Simulation summary

1. gas-phase negative ion formation via e⁻ + InBr₃(CO) → InBr₂(CO)⁻ + Br: r2SCAN-D4//ωB97X-D3(BJ) (remark: not checked against measurements) E_th (thermochemical, 0 K) 0.13 eV
2. (N₂)_i in amorphous In–Ga–Zn–O (In:Ga:Zn = 2:1:1), E_F = E_CBM, with respect to N₂(g), site bordering a void, geometry at charge 0: N₂ molecule, one N with d(N–Zn) = 2.40 Å, the other without metal bonds: DD-PBE0 (remark: a learned potential made the glass; not checked against measurements; without dispersion; one site in one model) energy required to form the defect in charge state 0 1.63 eV